4H-SiC, Be–Cl complex (Be_{Si}–Cl_{C}), hk pair with h on the C sublattice and k on the Si sublattice, net magnetic moment 1 μB when the charge is 0 and 0 μB when it is -1 by DD-r2SCAN (remark: depends on the cell's size) => acceptor ionization energy (0/−1) 3.03 eV, (0/−1) level's depth below the conduction band minimum 0.47 eV
reaction Si2H6* → 2 SiH3* on Si-terminated tetragonal WSi2(112) precovered with 9.6 CO per nm², lateral cell area: 1.24 nm² by harmonic transition-state theory on RPBE//rev-vdW-DF2 (remark: the surface itself rearranges; the layer rearranges into a lower form than its reference; an adsorbed state may be short-lived; the layer has a lower arrangement that the search missed; the saddle has no imaginary mode on a rigid slab; counts from the reactant's rearranged layer; the top may be too high, as its layer is in a higher form than the reactant's; the search may have missed a lower arrangement of the layer; may include a further rebuilding of the surface; the layer is metastable; DFT didn't follow the whole path; the reactant is unbound in this method, so this means little) => log10(k_f/s⁻¹) at 200 °C -13.0, log10(k_f/s⁻¹) at 300 °C -8.8, log10(k_f/s⁻¹) at 400 °C -5.9
near-interface V_Si at SiO2/4H-SiC(1-100), in 4H-SiC at 0.2 Å from interface 2, a (3C, 1O)-coordinated site by TASK (remark: one site in one model; a broken-symmetry spin state; the same calculation in HSE06 missed its lab check) => effective electron correlation energy, U_eff, of the defect in charge state -2 1.00 eV
low-cristobalite SiO2(101) (single-silanol coverage: 4.9 nm⁻²), band of the Si-O stretch of OH bonded to Si (mixed with the bend of OH bonded to Si; motion of the slab's own bonds; the lower in wavenumber of 2 such; 3 modes per cell) at the reacting site before the step O-H* + Hf(MeCp)2Me(OMe) → O-Hf(MeCp)2Me* + MeOH, A_cell = 1.6 nm² by rev-vdW-DF2 (remark: not checked against measurements) => infrared intensity I_⊥ (per cell, field perpendicular to the surface plane) 300 km/mol